DFT results

1. KVBr2F4 [C2/m]: r2SCAN+rVV10 shortest V–F distance 1.79 angstrom, shortest V–Br distance 2.43 angstrom, shortest K–F distance 2.75 angstrom
2. tetragonal C16H20Fe4MoN4O20 [I-42m]: r2SCAN+rVV10 shortest N–H distance 1.02 angstrom, shortest H–C distance 1.09 angstrom, shortest C–O distance 1.26 angstrom, shortest Mo–O distance 1.77 angstrom, shortest Fe–O distance 1.97 angstrom